Simulation summary

Crystal & Case & Theory & Remark & Result \\
\hline
α-cristobalite SiO2(101) with 4.9 F per nm² & etch step (*O)SiF3 + H(g) → *OH + SiF3(g) (H• breaking the last Si-O back bond, from the O side; once the site has reacted with 2 HF), 1.63 nm² cell & r2SCAN+rVV10 & - & highest occupied level of the slab (before the step, relative to vacuum) -9.16 eV; lowest unoccupied level of the slab (before the step, relative to vacuum) -2.26 eV; change in the cell's outward dipole (at the transition state, from the surface before the step) -0.06 e Å \\
(2×1) Si(100) with one hydrogen atom chemisorbed on each atom of the surface dimers & etch step (*Si)2(*SiH)SiCl + HF(g) → (*Si)2SiClF + *SiH2 (HF breaking the Si-Si dimer bond), simulation box with 1.18 nm² in-plane area & r2SCAN+rVV10 & its k-points omit Γ, so the gap may be too wide & highest occupied level of the slab (before the step, relative to vacuum) -5.46 eV; lowest unoccupied level of the slab (before the step, relative to vacuum) -3.78 eV \\